monoclinic C<sub>6</sub>H<sub>8</sub>N<sub>8</sub>Se<sub>8</sub> (#12), under 3 GPa pressure; r2SCAN+D3(BJ); volume per atom: 12 A^3/atom
monoclinic HfPdNi<sub>2</sub>Si<sub>4</sub> (#6), ε_[001] = +2.4%, uniaxial; r²SCAN; volume per atom: 14 A^3/atom
triclinic ZnCdAs<sub>8</sub> (#2); PET-MAD-S 1.6 (machine-learned potential); volume per atom: 23 A^3/atom
hexagonal ScAuGa (#187); r²SCAN; volume per atom: 18 A^3/atom
trigonal Nb<sub>4</sub>V<sub>2</sub>Mo<sub>3</sub> (#164), (0001) biaxial strain, ε = +2%; GGA-PBEsol; volume per atom: 16 A^3/atom
tetragonal Hf<sub>3</sub>Ni<sub>4</sub> (#139); r²SCAN; volume per atom: 15 A^3/atom
rhombohedral PbZnS<sub>2</sub> (#166), under 1.5 GPa pressure; vdW-DF; volume per atom: 22 A^3/atom
tetragonal PtAlIn (#129); SevenNet-0 (machine-learned potential); volume per atom: 20 A^3/atom
hexagonal Fe<sub>3</sub>As (#194); GGA-PBEsol; volume per atom: 11 A^3/atom
tetragonal Sr<sub>2</sub>Ca<sub>2</sub>Sb<sub>2</sub>Se (#139); DFT-LDA; volume per atom: 32 A^3/atom
tetragonal MgTaCoAu (#99); PET-OMat-S (machine-learned potential); volume per atom: 16 A^3/atom
triclinic C<sub>8</sub>H<sub>8</sub>OSe<sub>2</sub> (#2), under 2 GPa pressure; HSE06+D3; volume per atom: 10 A^3/atom
orthorhombic LuVPO (#51); r2SCAN+D3(BJ); volume per atom: 17 A^3/atom
orthorhombic In<sub>4</sub>B<sub>3</sub>P<sub>7</sub> (#44); PET-MAD-S 1.6 (machine-learned potential); volume per atom: 19 A^3/atom
CoPd2 (Cmcm), spins parallel; DFT-LDA; volume per atom: 13 A^3/atom
monoclinic Ag<sub>7</sub>Pb<sub>3</sub> (#12), under 7.5 GPa pressure; r²SCAN; volume per atom: 19 A^3/atom